[r2SCAN+rVV10] bare Cu2O(111), surface O atom (bonded to Cu, and to C and Ga of the adsorbate; 0.8 Å above the adsorbate-free surface's top heavy atom) beside reacted GaEt3 (split into C4H10Ga (on O) and C2H5CuO (with CuO from the slab, with no bond to the surface)), coverage 0.81 per nm² (remark: another termination may be more stable; the surface is metastable, as it has a lower form; includes a rearrangement of the slab; other products may be lower): r(O-Cu) = 1.96 Å, oxygen–carbon bond distance to the adsorbate = 1.44 Å, oxygen–gallium bond distance to the adsorbate = 1.98 Å